DFT results

r²SCAN gives Nb3TiSr4O12 (P4/mmm) a volume of 12.9 Å³/atom.